| Formula | System | Functional | Remark | Mean length of the stretching bonds [Å] |
|---|---|---|---|---|
| Si(111), with one F on each top Si atom | band of the Si-F stretch of F bonded to Si (one mode per cell), 1.2 nm² cell | GGA-PBEsol | an idealized termination | 1.615 |